A free-standing 3.04 nm thick (111) film of ZrN (Fm-3m) (23 atomic layers, both faces Zr-terminated, 300 K, current along [10-1], by projection on atomic spheres) was studied in r2SCAN (remark: magnetic here, unlike the bulk, perhaps spuriously; functionals differ widely on its moments), where its ballistic conductance projected onto layer 7 from the top (Zr), normalised to the total equals 6.4 %, its ballistic conductance projected onto layer 8 from the top (N), normalised to the total equals 1.7 %, its ballistic conductance projected onto layer 9 from the top (Zr), normalised to the total equals 7.7 %, its ballistic conductance projected onto layer 10 from the top (N), normalised to the total equals 1.7 %, its ballistic conductance projected onto layer 11 from the top (Zr), normalised to the total equals 7.5 % and its ballistic conductance projected onto layer 12 from the top (N), normalised to the total equals 1.7 %.

A free-standing 1.82 nm thick (110) film of TiSi2 (Cmcm) (32 atomic layers, both faces Si-terminated and cut 0.40 Å above the next Si layer, 300 K, current along [001], by projection on atomic spheres) was studied in r2SCAN, where its ballistic conductance projected onto layer 13 from the top (Si), normalised to the total equals 0.5 %, its ballistic conductance projected onto layer 14 from the top (Si), normalised to the total equals 0.5 %, its ballistic conductance projected onto layer 15 from the top (Si), normalised to the total equals 0.7 % and its ballistic conductance projected onto layer 16 from the top (Ti), normalised to the total equals 6.1 %.

Within r2SCAN, a freestanding 0.57-nm-thick (001)-oriented thin film of TaP (tantalum phosphide) (I41md) (asymmetric slab of 4 atomic layers, ordered Cl adlayer (9 atoms/nm²) on the Ta-terminated top surface, T = 300 K, transport along the higher-conductance in-plane <100> direction, projected onto atomic spheres) is found to have a ballistic conductance fraction on the Cl adatoms of 4.0 %, a ballistic conductance projected onto layer 1 from the top (Ta), normalised to the total of 58.9 %, a ballistic conductance projected onto layer 2 from the top (P), normalised to the total of 2.6 %, a ballistic conductance projected onto layer 3 from the top (Ta), normalised to the total of 21.3 % and a ballistic conductance projected onto layer 4 from the top (P), normalised to the total of 13.1 %.

Within r2SCAN, a freestanding 1.28-nm-thick (100)-oriented thin film of NiSi (nickel silicide) (Pnma) (20 atomic layers, Si termination top and bottom, bulk-truncated d_12(Si–Ni) = 0.87 Å, ordered O adatoms (5.4 nm⁻²) on the top face only, 300 K, I ∥ [010], site-projected within atomic spheres) is found to have a ballistic conductance projected onto layer 18 from the top (Ni), normalised to the total of 10.3 %, a ballistic conductance projected onto layer 19 from the top (Ni), normalised to the total of 12.8 % and a ballistic conductance projected onto layer 20 from the top (Si), normalised to the total of 3.3 %.

A freestanding 2.99-nm-thick (0001)-oriented thin film of Ru (P63/mmc) (slab of 14 atomic layers, ordered F adlayer (7.9 atoms/nm²) on the top surface, 300 K, transport along [11-20], projected onto atomic spheres) was studied in r2SCAN, where its fraction of the ballistic conductance carried by layer 12 from the top equals 6.8 %, its fraction of the ballistic conductance carried by layer 13 from the top equals 6.5 % and its fraction of the ballistic conductance carried by layer 14 from the top equals 9.5 %.

Within r2SCAN, a freestanding 1.19-nm-thick (111)-oriented thin film of Au (Fm-3m) (slab of 5 atomic layers, ordered F adlayer (6.8 atoms/nm²) on the top surface, 300 K, transport along [10-1], projected onto atomic spheres) is found to have a ballistic conductance fraction on the F adatoms of 3.4 %, a fraction of the ballistic conductance carried by layer 1 from the top of 16.3 %, a fraction of the ballistic conductance carried by layer 2 from the top of 19.3 %, a fraction of the ballistic conductance carried by layer 3 from the top of 20.1 %, a fraction of the ballistic conductance carried by layer 4 from the top of 20.2 % and a fraction of the ballistic conductance carried by layer 5 from the top of 20.7 %.

A free-standing wire, 1.09 nm across and running along [110], of Ru2Al3 intermetallic (I4/mmm) (30 atoms/cell, cell formula Al18Ru12, 300 K, I ∥ wire axis, site-projected within atomic spheres) was studied in r2SCAN (remark: magnetic here, unlike the bulk, perhaps spuriously; functionals differ widely on its moments; its moments gain little, and may vanish with more k-points), where its ballistic conductance fraction at undercoordinated sites equals 86.0 %.

Within r2SCAN, a freestanding 0.66-nm-thick (112)-oriented thin film of NbP (niobium phosphide) (I41md) ([1-10] transport at 300 K, asymmetrically terminated film of 6 atomic planes, Nb-terminated top side decorated with ordered H adatoms at an areal density of 3.4 nm⁻², using atomic-sphere projection weights) (remark: very sensitive to the Fermi level) is found to have a ballistic conductance projected onto layer 6 from the top (P), normalised to the total of 2.8 %.